First-principles data

Crystal, Space group, Theory, Absorption cross section per unit volume of a small sphere in water from 400 to 700 nm [μm²/μm³], Absorption cross section per unit volume of a small sphere in water from 700 to 1350 nm [μm²/μm³]
Sc3RuGa3Sn2, P-62m, r2SCAN, 8.7, 3.8
CaTi3Bi4, "Fmmm, no. 69", r2SCAN, 14, 3.6
MgIr4Si6, "I-42m, no. 121", r2SCAN, 8.4, 7.4
Mn3Fe, Cmcm, r2SCAN, 12, 4.4
ErSi2, "P6/mmm, no. 191", r2SCAN, 12, 3.9
CaRuGa2, "Pnma, no. 62", r2SCAN, 14, 6.7
CaPd5Sn3, "Cmcm, no. 63", r2SCAN, 24, 5.0
CsCl-type YMg, -, r2SCAN, 20, 6.7
Sc4Ru3Ga, "R-3m, no. 166", r2SCAN, 15, 5.9
La2Cu4GaSi3, "P-4m2, no. 115", r2SCAN, 16, 8.0
Eu2UF8, "I4/mmm, no. 139", r2SCAN+U, 0.71, 0.01
Mg2ScHf3N6, C2/m, r2SCAN, 1.4, 27
ordered ScTe0.25Se0.75, "Pmmm, no. 47", r2SCAN, 30, 13
DyPt2Ge2, P4/nmm, r2SCAN, 21, 6.6
RbAg2Br4, P42/mmc, r2SCAN+rVV10, 8.7, 3.8
La6MgRu2, C2/m, r2SCAN, 14, 5.0
PtIn3, "Cmcm, no. 63", r2SCAN, 10, 3.0
Mg3Ni2CuIn3, "P-62m, no. 189", r2SCAN, 11, 4.7
YNi3P2, "C2/m, no. 12", r2SCAN, 18, 7.8
Ag8InSn2, "C2/m, no. 12", r2SCAN, 17, 3.6
La2AuGa2, "C2/m, no. 12", r2SCAN, 20, 5.6
ScRuPtAl, F-43m, r2SCAN, 15, 4.7
CaMgTl2, "Fm-3m, no. 225", r2SCAN, 29, 1.3
BaMg3Ag, "P2_1/m, no. 11", r2SCAN, 21, 4.2